compound	symmetry	functional	result
BaSr3SnS5	No. 1	r²SCAN+rVV10	E_f -2.06 eV atom⁻¹
Sr5Cu2O8	No. 128	r²SCANh	atomic volume 17.1 A^3/atom
Hf2Al3C4	No. 194	r²SCAN	polarised reflectance contrast ΔR at 555 nm 12 points
CaBiSbO6	No. 149	r²SCAN	theoretical VBM–CBM gap 2.16 eV